DFT results

crystal; symmetry; system; theory; result
ScAl₃C₃; P6₃/mmc, no. 194; v_{Sc} center, Δμ at the growth limit of lowest defect ΔHf; r2SCAN with HSE06 band edges; formation energy (EF = Eg/2) 2.94 eV
Sc₂V₃O₈; P1̄, no. 2; (011̄) face, O-terminated, with O and ScV beneath; r2SCAN+U; surface energy γ 1.26 J m⁻²